## AlGa4P2As3 in R3m, #160, -2.25% biaxial strain in the (0001) plane, other dimensions held
PBEsol results
strain energy E_s: 14.40 meV/atom
mean in-plane stress σ_∥ (positive = tensile): -4.700 GPa

## Cs in P63/mmc
PBE results
mean density of states in a window of roughly ±0.2 eV centred on E_F: 1.248 states/eV per atom
⟨v_F⟩: 5.295 10⁵ m/s
structural energy difference ΔE relative to the bcc phase: 2.27 meV/atom